First-principles data

Formula  Symmetry  Functional  ΔHf [eV/atom]
Al3La2Pt4  #64  r2SCAN  -1.16
CaSn4Te5  #87  r2SCAN  -0.58